Computed values

Q: What does HSE06 on r2SCAN geometries give for the O atom (of those within 4 Å) whose 1s level changes most at an O vacancy (charge +2) in a-InGaZnO4 model prepared by cooling at 3 K/ps (remark: such values missed their lab check; a learned potential made the glass; some sites aren't minima in HSE06; some sites include a lasting rearrangement of the glass)?
A: The size of the quadrupole coupling C_Q of ¹⁷O (mean over the 3 sites where it's bonded to 1 In, 2 Ga and 1 Zn) is 3.93 MHz, the size of the quadrupole coupling C_Q of ¹⁷O (mean over the 3 sites where it's bonded to 1 In, 1 Ga and 1 Zn) is 4.53 MHz and the size of the quadrupole coupling C_Q of ¹⁷O (mean over the 3 sites where it's bonded to 1 In, 1 Ga and 2 Zn) is 2.66 MHz.

Task: estimate the rev-vdW-DF2//r2SCAN+rVV10 result for SiHMe3 adsorbed on Si(100)-(2×1), with one NH2 and one H on each dimer, and every NH2 on the same side of the row (coverage 0.85 per nm², intact) (remark: not checked against measurements).
Answer: Ead (negative values indicate attraction to the surface) -0.37 eV

Task: estimate the r2SCAN-D4//ωB97X-D3(BJ) result for the gas-phase dissociative ionization e⁻ + Sc(vinyl)Cl2 → Sc(vinyl)Cl⁺ + Cl + 2 e⁻ (remark: not checked against measurements).
Answer: thermochemical threshold Eth(0 K) 11.55 eV

Task: estimate the ωB97M-V/SMD//B3LYP-D4 result for the intermediate in the aqueous cleavage of the Si-C bond of Si(OH)2F-CH3 (a cluster model of a low-k organosilicate) by HF (3 further explicit waters, etchant at 1 mol/L, associative path; at this point: adduct).
Answer: Si-C Wiberg bond order (bond to the leaving group) 0.78, q_IAO(central Si) 1.86 e and intrinsic atomic orbital (IAO) charge of the departing carbon -0.93 e

Q: What does B2GP-PLYP-D3(BJ)//ωB97X-D3(BJ) give for gaseous MoCpH(CO) (name: carbonyl(cyclopentadienyl)hydridomolybdenum)?
A: The Eel(S = 1) − Eel(S = 0) is 0.32 eV and the Eel(S = 2) − Eel(S = 0) is 0.47 eV.

Q: What does r2SCAN+rVV10 give for a Pca2_1 Hf0.5Zr0.5O2 (010) slab in vacuum (6 cation layers) (polar axis c, Hf and Zr in alternate planes, with 2 HCl taken up on each face per 27 Å² cell) (remark: not checked against measurements)?
A: The interlayer spacing between cation layers 1 and 2 (numbered from the surface, averaged over both faces) is 2.299 Å, the interlayer spacing between cation layers 2 and 3 (numbered from the surface, averaged over both faces) is 2.695 Å and the interlayer spacing between cation layers 3 and 4 (numbered from the surface, averaged over both faces) is 2.333 Å.

Q: What does TASK give for oxygen vacancy with incorporated hydrogen near the interface between amorphous HfO2 and the amorphous SiO2 beneath it (0.3 Å into the amorphous HfO2 from interface 1) (remark: one site in one model; shallow levels aren't counted; the passivant doesn't stay bonded at the defect; includes a wider rearrangement of the stack; its depth differs with its charge)?
A: The stable charge state at the a-HfO2 VBM is 3 e and the stable charge state with the Fermi level at the conduction band minimum of a-HfO2 is -1 e.

Task: estimate the transition-state theory on optB88-vdW//r2SCAN+rVV10 result for tetraisopropoxohafnium adsorbed on a full inhibitor layer of acetic acid (bound by AcOH + NH2* → C2H3O2* + NH3; 4.3 per nm²), less one molecule per cell, on amorphous Si3N4 with 4.3 NH2 and 4.3 NH per nm² (1.16 nm² cell) (remark: not checked against measurements; crowded by its periodic images; one patch of a glass that a learned potential made; the slab has a lower form; with estimated vibrations).
Answer: Arrhenius Ea for molecular desorption at 250 °C 1.63 eV, base-10 logarithm of the rate constant for desorption of the intact molecule in s⁻¹ at 150 °C 3.9, base-10 logarithm of the rate constant for desorption of the intact molecule in s⁻¹ at 250 °C 7.6 and base-10 logarithm of the rate constant for desorption of the intact molecule in s⁻¹ at 350 °C 10.1